## surface step Al(CH3CH(CH2)CH3)(CH3)* → Al(CH3)* + CH3CH(CH2)CH3* on ZrAl3(110) (D023 structure, Al-terminated)
optB88-vdW//rev-vdW-DF2 results
remark: the same calculation in rev-vdW-DF2 missed its lab check; no saddle, as the path falls straight to the products; the top lies below the separated reactants or products
ΔE_max of the proposed path vs. adsorbed reactant: -0.02 eV

## Al3Ru2 in I4/mmm, vacancy-mediated Sc diffusion, replacing aluminum, with an aluminum-site vacancy as its partner
RPBE on r²SCAN geometries results
remark: not checked against measurements
Eb(solute–vacancy), with Eb > 0 for attraction: 0.08 eV

## amorphous mixed oxide of indium, gallium and zinc in the atomic proportions 1:2:1, In atom (with a share of the trapped electrons; neighbours O at 2.12 and 2.40 Å; nearest metal Zn at 3.06 Å; 2.96 Å from the defect) at interstitial H (charge -1; as a hydroxyl; nearest metals Ga at 2.4 Å, Zn at 2.6 Å, In at 3.0 Å, Ga at 3.1 Å and Ga at 3.5 Å)
HSE06 on r²SCAN geometries results
remark: such values missed their lab check, which had only other elements; a learned potential made the glass; it may ionize in a larger cell; metals trap two of the electrons, and in HSE06 such forms are almost never as stable as charge +1
¹¹⁵In nuclear quadrupole coupling constant (C_Q): -416 MHz
electric-field-gradient (EFG) asymmetry η: 0.54

## polar orthorhombic ZrO2 (space group Pca2_1) with 6.25% of the cations replaced by Ge and 6.25% by Sn, fully relaxed, one Zr28Ge2Sn2O64 SQS, lowest unconstrained polarization switching pathway found for 32 f.u.
r²SCAN+rVV10 results
cell volume per cation at the saddle point: 34.06 Å³
computed E_gap (at the transition state): 4.4 eV

## amorphous In-Ga-Zn oxide (In:Ga:Zn = 3:2:1), Zn atom (neighbours O at 1.83, 1.91 and 2.05 Å; nearest metal Ga at 3.13 Å; 2.4 Å from the defect) at an O vacancy (charge +2; the missing O was bonded to 2 In, 1 Ga and 1 Zn; nearest metals In at 2.3 Å, In at 2.3 Å, Ga at 2.3 Å, Zn at 2.4 Å and Ga at 3.6 Å)
r2SCAN results
remark: not checked against measurements; a learned potential made the glass; includes a lasting rearrangement of the glass; without the cell's charged background, about 0.2 eV higher per unit of positive charge; with the core hole its sign may differ
initial-state Zn 1s core-level shift (CLS) from the mean Zn binding energy in the defect-free film: 1.44 eV
initial-state Zn 1s core-level binding energy shift relative to the same atom in the defect-free structure: 1.17 eV

## CH2CHCHC* → CHCHCHC* + H* on Al/Cu-terminated η2-CuAl(001) (axes b < c < a)
harmonic transition-state theory on rev-vdW-DF2 results
remark: this method missed its lab check on barriers
log10 of the forward rate constant in s⁻¹ at 200 °C: 3.7
log10 of the forward rate constant in s⁻¹ at 300 °C: 5.3
log10 of the forward rate constant in s⁻¹ at 400 °C: 6.4
log10 of the reverse reaction rate per site in s⁻¹ at unit coverages and 300 °C: 7.8

## hydroxylated α-cristobalite SiO2(101) (single silanols, 4.9 OH/nm²), band of the antisymmetric Si-O stretch of O bonded to two Si (one mode per cell) at the reacting site before the step O-SiMe3* + MgCp2 → O-Mg(C5H5)* + Si(C5H5)Me3 (earlier: SiMe3(NMe2) binds at O-H and loses NMe2 as HNMe2), A_cell = 1.6 nm²
PBEsol results
remark: not checked against measurements; rough, from few k-points
total in-plane IR intensity per cell (both components added): 10 km/mol

## WSe2 in the monolayer limit, one impact of a neutral 35 eV Ar atom, normal incidence, on a line 0.51 Å from Se at the top and 1.48 Å from W 1.7 Å below the top, slab at 0 K, depth measured down from the highest host atom, negative above it
r²SCAN molecular dynamics results
remark: one trajectory, not a mean
projectile depth after 45.1 fs: -1.43 angstrom
projectile depth after 55.9 fs: -1.90 angstrom
projectile depth after 66.1 fs: -2.46 angstrom
projectile depth after 75.8 fs: -3.03 angstrom
projectile depth after 85.5 fs: -3.60 angstrom

## MgO, pair made of Na substituting for Mg and a vacancy on the Mg sublattice, charge -1, spin 1, about C2v symmetry, nucleus: Mg with 6 O at 2.02 to 2.16 Å, 2.02 Å from the atom with the most spin, mean of 2 alike
HSE06 results
²⁵Mg nuclear quadrupole coupling constant: 3.00 MHz
EFG asymmetry (Vxx − Vyy)/Vzz: 0.60
spin-up minus spin-down electron count in the atom's Voronoi cell: -0.005 electrons
l = 0 projected spin population in the atom's PAW sphere: -0.001 electrons
local p-channel spin population (PAW-sphere projection): -0.002 electrons
atomic d spin population ρd (PAW sphere): -0.001 electrons

## (001)-oriented polar orthorhombic Hf0.5Zr0.5O2 (space group Pca2_1) between short-circuited titanium-terminated TiN(111) electrodes, 8 cation planes thick, ordered alloy, rock-salt TiN strained to fit the film, abrupt single-domain model, polarization counted from cubic fluorite, with 1/2 O added and 1/2 H added for each outermost cation at its top interface, polarized away from the top interface, planes counted from the interface that the polarization points away from
r²SCAN+rVV10 results
remark: not checked against measurements; the film became distorted at an interface
mean QTAIM charge of the cations in cation plane 7: 2.53 e
mean QTAIM charge of the cations in cation plane 8: 1.95 e

## one iridium atom incorporated on the tantalum sublattice of TaSi2 at 4.2 Å below the silicon-terminated (10-12) face
rev-vdW-DF2 results
remark: this method missed its lab check on pure metals
substitutional formation energy E_form (Ir supplied by solid iridium, Ta removed to solid tantalum): 1.10 eV

## Ta4N3 in I4/mmm, Na substituting for Ta, NaCl-type lattice with ordered vacancies, most favourable of the nonequivalent sites
PBEsol on r²SCAN geometries results
remark: not checked against measurements
dissolution energy of Na with elemental bulk Na and Ta as reference states: 1.16 eV